Simulation summary

Crystal; Space group; Case; Functional; Remark; Emission bandwidth at 0 K for hole capture by a center of charge 0 [eV]
monoclinic HfO2; P21/c; interstitial H, net spin 0 μB at charge +1 and 1 μB at charge 0, in a metastable form at charge 0; HISS; "one charge is never the lowest (negative U); the host also self-traps holes; such values missed their lab check"; 0.56